When heavily Te-doped InN (P6₃mc) at a doping level of 8.9×10²⁰ cm⁻³ (2.78% of N replaced) (without spin-orbit coupling, periodic arrangement of neutral dopant atoms, undoped bulk r2SCAN cell dimensions) is calculated with LAK on r2SCAN geometries (remark: not checked against measurements), the number of conduction electrons per impurity atom is 1.